DFT results

hydroxylated (101) face of α-cristobalite SiO₂ with 4.9 OH nm⁻² present as single silanols, band of the bend of OH bonded to Si (the lower in wavenumber of 2 such; one mode per cell) at the reacting site after the step Ge-O-H* + Hf(NMe2)4 → Ge-O-Hf(NMe2)3* + HNMe2 (earlier: GeCl4 binds at O-H and loses Cl as HCl, then H2O replaces the grafted group's Cl with OH, releasing HCl (three times)), 1.6 nm² supercell by PBEsol (remark: not checked against measurements; the product may have lower forms; rough, from few k-points) => per-cell infrared absorption intensity summed over x and y in the surface plane 72 km/mol
NbSi₂ (niobium disilicide) in P6₂22, Mn diffusion by exchange with a vacancy, substitutional on the Nb site, paired with V_Nb by PBEsol on r2SCAN geometries (remark: not checked against measurements) => impurity–vacancy binding energy (positive if attractive) 0.35 eV
interstitial H near the interface of Al2O3 on cation-terminated In0.5Ga0.5As(001), 4.3 Å into the In0.5Ga0.5As from interface 1, the upper cation-terminated (001) face of In0.5Ga0.5As against Al2O3, bonded to 1 As at charge +1, bonded to 1 Ga at charge -1 by HSE06 (remark: one site in one model; one charge is only metastable; its depth differs with its charge; this method missed its lab check; includes rebonding) => position of the vertical 0 → +1 level above the top of the valence band of In₀.₅Ga₀.₅As 0.60 eV, Franck-Condon relaxation energy in charge state +1 after the vertical transition from 0 0.49 eV, configuration coordinate displacement ΔQ for the +1/0 transition 9.8 amu^½ Å
amorphous In-Zn oxide (In:Zn = 1:2), Zn atom (neighbours O at 1.93, 1.96 and 2.00 Å; nearest metal Zn at 2.86 Å; 1.95 Å from the defect) at an O vacancy with one H 3.9 Å away (charge 0; as H on metal; the missing O was bonded to 1 In and 3 Zn; the metals nearest to the vacant site are In at 1.9 Å, Zn at 1.9 Å, In at 2.4 Å, In at 2.6 Å and Zn at 3.2 Å) by HSE06 on r2SCAN geometries (remark: not checked against measurements; a learned potential made the glass; it may ionize in a larger cell; the isotropic part lacks core polarization; this form is never the stable one in HSE06) => isotropic value of the ⁶⁷Zn hyperfine A tensor 207 MHz, ⁶⁷Zn hyperfine tensor eigenvalue closest to zero 199 MHz, intermediate-magnitude ⁶⁷Zn A-tensor principal component 200 MHz, zinc-67 principal hyperfine parameter A of largest magnitude 223 MHz
amorphous In-Ga-Zn oxide (In:Ga:Zn = 2:1:3), Ga atom (bonded to 4 O; 3.58 Å from the defect) at an O vacancy holding two H (charge 0; as two H on metals; the missing O was bonded to 1 Ga and 3 Zn; nearest metals Zn at 1.9 Å, Zn at 2.0 Å, Zn at 2.5 Å, Ga at 3.2 Å and Zn at 3.3 Å) by r²SCAN (remark: such values missed their lab check; a learned potential made the glass) => ⁷¹Ga quadrupolar coupling constant C_Q 14.3 MHz, asymmetry parameter of the nuclear quadrupole interaction 0.35
H-covered buckled-dimer Si₀.₅Ge₀.₅(100)-p(2×2) (3.3 H per nm², starting from the bare surface), removal of one surface atom as GeH4(g), surface unit cell of 1.23 nm² by r2SCAN+rVV10 (remark: not checked against measurements; an upper bound; one random arrangement of the alloy) => removal energy at the easiest site found, with any ligands taken from the surface 5.20 eV
F-decorated O vacancy near the interface of amorphous La₂O₃ on amorphous SiO₂, within non-crystalline La₂O₃, 6.1 Å from interface no. 1 by HSE06 (remark: one site in one model; includes a wider rearrangement of the stack; involves a charge at which the stack's own anions bond to each other; this method missed its lab check) => (+3/+1) charge transition level above the VBM of amorphous La₂O₃ 1.37 eV
amorphous HfSiO4, reaction Si-O + CH3OH → Si-OCH3 + H-O of one molecule with one Si-O bond, at one 1.63 Å bond picked as typical, with the attacked Si bonded to 4 O, and the leaving O to 1 Si and 1 Hf at an angle of 137° to the bond by rev-vdW-DF2 on r2SCAN+rVV10 geometries (remark: not checked against measurements; a learned potential made the glass; other bonds change too; the search is unsure in glasses with a metal) => energy of the pre-reaction complex relative to the gas-phase molecule and the bare glass 0.32 eV
ferroelectric o-phase (Pca21) Hf₀.₅Zr₀.₅O₂ (111) layer between two grounded Ru (0001) contacts, 6 cation planes thick, ordered alloy, hcp Ru strained to fit the film, abrupt single-domain model, polarization counted from cubic fluorite, with Al in place of the metal of the electrode's first plane at its top interface, polarized toward the top interface, at the interface that the polarization points toward by r2SCAN+rVV10 (remark: not checked against measurements) => number of contacts per unit area between film Hf and electrode Al atoms 11.0 per nm², minimum distance between Hf in the film and Al in the electrode 3.04 angstrom, average Hf(film)–Al(electrode) bond length 3.23 angstrom
zinc-blende AlAs in F-43m, C on As's site next to a vacancy of As, charge 0, atom: C with 4 Al at 1.95 to 2.04 Å, part of the defect by r2SCAN ΔSCF (remark: such values missed their lab check; one k-point can split like atoms by about 0.3 eV) => C 1s core-level shift with respect to C_As in the -1 charge state 0.46 eV, initial-state C 1s binding-energy shift with respect to the C_As defect with charge -1 0.46 eV, final-state component of the C 1s CLS (vs. C_As with q = -1) 0.00 eV
MgO in Fm-3m, Hg on Mg's site, charge +2, spin 1, about Oh symmetry, nucleus: Mg with 6 O at 2.05 to 2.16 Å, 3.05 Å from the atom with the most spin, mean of 12 alike by PBEsol on HSE06 geometries => atomic spin population (Voronoi partitioning) -0.003 electrons
ZrO₂:(Y,H) in the polar Pca2₁ phase, 6.25% cation-site Y and 3.12% anion-site H, cell and ions relaxed to zero stress, single Zr₃₀Y₂O₆₂H₂ SQS cell by r2SCAN+rVV10 (remark: not checked against measurements) => a 5.277 angstrom, lattice parameter b 5.074 angstrom, lattice constant c 5.104 angstrom
wurtzite aluminum nitride, Ge–Sc defect pair (Ge_Al–Sc_Al), net charge +1 e by r²SCAN (remark: such values missed their lab check) => initial-state N 1s ΔBE referenced to the defect-free host (1 atom, distance to defect center 3.4 Å, algebraic minimum over 2 nonequivalent sites at that distance) 0.48 eV, initial-state N 1s core-level binding energy shift relative to the pristine crystal for an atom 3.4 Å from the defect center (higher value of 2 inequivalent site types at that distance) 0.72 eV, initial-state shift in N 1s core-electron binding energy (ΔCEBE) from its perfect-crystal value, for a single atom 3.5 Å from the defect center 0.13 eV
alpha-Al2O3 in R-3c, Cl on O's site next to F on O's site, in its lowest form at each charge by DD-r2SCAN (remark: the pair may not be bound; its two charges lie on unlike sites or axes; not checked against measurements) => (2+/0) CTL above the VBM 8.15 eV, ∂(ε(+2/0) − E_VBM)/∂P 10 meV/GPa, pressure dependence of the (+2/0) level depth below EC, d(EC − ET)/dP 40 meV/GPa
Ge(001)-(2×1) with no spectator adsorbates around the reaction site, reaction Si2H5* → SiH2* + SiH3* (decomposition of an adsorbed fragment; the group's SiH3 moves to a surface Ge atom that is three or more bonds from its site, and its Si atom bonds to a surface Ge atom that is two bonds from its site) at the two atoms of one dimer (Ge-Si2H5 and Ge-H), surface cell area 2.56 nm² by transition-state theory on r2SCAN+rVV10 (remark: this method missed its lab check on barriers; a higher saddle may lie on the way; a lower path may exist; a state with two lone dangling bonds may have a lower, spin-polarized form; other bonds change too; the reference surface relaxed to a lower form) => common logarithm of the reaction rate constant over the barrier (s⁻¹) at T = 300 °C -6.3, common logarithm of the reaction rate constant over the barrier (s⁻¹) at T = 400 °C -3.5, common logarithm of the reaction rate constant over the barrier (s⁻¹) at T = 500 °C -1.5
F diffusion into the Ni/Si-terminated NiSi(010) surface, b<a<c axes, the most weakly bound of 6 adsorbed F atoms per cell (10.4 atoms/nm²), the others staying on the surface, from the minimum-energy site at the surface to the minimum-energy site in the 0–2.15 Å depth range by rev-vdW-DF2 (remark: not checked against measurements; metastable, as a structure with a displaced host atom lies lower; the saddle leads to a state with a displaced host atom) => preexponential factor A at 300 °C 5.6e+12 s⁻¹
homogeneous gas-phase protolytic reaction between PtF₆ and HCl producing PtClF₅ and HF by PW6B95-D3(BJ)//ωB97X-D3(BJ) (remark: the same calculation in ωB97M-V missed its lab check on activation energies; strong spin-orbit coupling is left out) => relative enthalpy of the triplet transition state for step 2 of 2 at 298 K (separated reactants = 0) -9.3 kJ mol⁻¹
Sc_Ni in the outermost plane of δ-Ni₂Si(100) (Ni termination), shortest axis b, longest axis c by rev-vdW-DF2 (remark: this method missed its lab check on pure metals; the clean slab may be magnetic) => Sc_Ni defect formation energy (μ_Sc from solid Sc, μ_Ni from ferromagnetic bulk Ni) -0.93 eV
ceria (CeO2) in Fm-3m, Gd on Ce's site, with the pure elements as reservoirs by rev-vdW-DF2 with HSE06 band edges (remark: the guest's 4f shell is frozen; not checked against measurements) => formation energy ΔEf with the Fermi level at the center of the bandgap 1.32 eV, energetically most favorable charge state, Fermi level halfway between VBM and CBM -1 e
SiC (silicon carbide) in P6₃mc, Ni interstitial at the Si-core 90° basal Shockley partial dislocation, 4H polytype, Burgers vector 1/3⟨1-100⟩, line along ⟨11-20⟩, glide plane (0001), core structure: glide set, with the single-period reconstruction, one defect per 12.3 Å of line by HSE06 on r2SCAN geometries (remark: not checked against measurements) => equilibrium charge state q at the dislocation core for EF = E_VBM + Eg/2 0.00 e, ground-state charge of the defect in bulk material away from the dislocation, EF at the middle of the band gap 0.00 e, +2/+1 charge-state transition energy at the dislocation core, referenced to the bulk valence band edge 1.18 eV, +1/0 charge-state transition energy at the dislocation core, referenced to the bulk valence band edge 1.25 eV, 0/-1 charge-state transition energy at the dislocation core, referenced to the bulk valence band edge 2.27 eV, Fermi level above the bulk VBM at which the defect in the bulk changes between charge states +2 and +1 0.38 eV
hydroxylated m-HfO₂(001) at a bridging OH coverage of 7.6 nm⁻², C atom (bonded to 2 H, O and C) of intact adsorbed EtOH, surface coverage 0.95 nm⁻² by PBEsol ΔSCF on r2SCAN+rVV10 geometries (remark: its lab check passed, but had no case like this) => C 1s binding energy (referenced to the vacuum level of the adsorbate-free surface, calibrated to one measured line) 292.04 eV
amorphous multicomponent oxide with In, Ga and Zn cations in a mole ratio of 2:1:1, O atom (of those within 4 Å) whose 1s level changes most at an O vacancy (charge 0) by LAK with a full core hole on r2SCAN geometries (remark: such values missed their lab check; a learned potential made the glass; some sites may ionize in a larger cell; some sites include a lasting rearrangement of the glass) => ⟨E_onset⟩ of the O K edge (mean of 3 sites coordinated to 3 In, σ_abs = 0.25 Mb, broadening 1 eV, aligned to exp. ZnO peak) 531.01 eV, O K-edge XANES onset at 0.25 Mb (mean of the 3 sites with 3 In and 1 Zn nearest neighbours, broadened by 1 eV, energy scale aligned to the measured ZnO peak) 531.32 eV, ⟨E_onset⟩ of the O K edge (mean of 3 sites coordinated to 4 In, σ_abs = 0.25 Mb, broadening 1 eV, aligned to exp. ZnO peak) 531.24 eV, O K-edge onset for O bonded to 1 In + 1 Ga + 2 Zn (σ = 0.25 Mb, 1 eV broadening, calibrated to expt. ZnO peak, avg. of 3 sites) 531.76 eV, site-averaged O K-edge XANES centroid (33 sites, range 528–548 eV, broadening 1 eV, aligned to the experimental ZnO peak) 538.42 eV
anatase TiO2 in I41/amd, Y on Ti's site, net spin 1 μB at charge 0 and 0 μB at charge -1 by r²SCAN (remark: the same atoms are lower as another defect; the host also self-traps holes; such energies were too low in their lab check) => vertical photoionization energy for hole emission from charge state 0 1.55 eV
the second intermediate in the aqueous cleavage of the Zr-O bond of Zr(OH)3-OZr(OH)3 (a cluster model of ZrO2) by HF, no further explicit waters, etchant at 1 mol/L, a path on which the metal first binds the new group; at this point: with the bond whole and a new group other than water on the metal by B3LYP-D4/C-PCM => internuclear distance of the scissile Zr–O bond to the leaving group 2.266 angstrom, Zr–F bond distance (new bond) 2.005 angstrom, angle between the newly bound group and the leaving group at the reaction center 178 deg